Simulation summary

compound & symmetry & method & ρ × λ parallel to the c axis [10⁻¹⁶ Ω m²] \\
\hline
intermetallic MgPt2 & P-62m, no. 189 & r2SCAN meta-GGA & 14.07 \\